First-principles data

When cubic MgCaK₂F₆ in Fm3̄m, cubic is calculated with LDA (remark: doubtful: it includes the strain energy of another functional's geometry), the mixing energy relative to KMgF₃ and KCaF₃ in the Pm3̄m structure is -3.447 meV per atom.